compound	space group	system	theory	remark	result
Pt2Mo-type VNi2	Immm	(001) surface, 15.0 Å film	DFT (LDA)	-	specific surface energy 3.57 J/m²
MoWSe3Te	C2/m, #12	nanosheet, 1L	vdW-DF2	doubtful	E_vac − E_VBM 5.61 eV
GaInSe2	P6_3mc, #186	nanosheet, 1L	PBE+D3(BJ)	-	enthalpy of formation -0.44 eV/atom
Hf4S3Se5	Cm	sheet, 2 layers	PBE+D3(BJ)	-	E_vac − E_VBM 5.61 eV
MgZn2O3	Immm	(001) surface, 18.0 Å film	DFT-PBE	-	CBM depth below vacuum 4.52 eV
Fe3Co	Cmmm	(010) surface, 5.9 Å film	DFT-PBEsol	-	spin polarisation near the Fermi level -52.31 %; largest local spin magnetic moment μ_spin 2.691 μB
Cd3ZnS2Se2	Cm	(010) surface, 8.4 Å film	DFT (LDA)	doubtful: it includes the strain energy of another functional's geometry	specific surface energy 0.44 J/m²
FeC2N2Te2	C2/m, #12	-	rev-vdW-DF2	-	volume per atom 18.3 Å^3/atom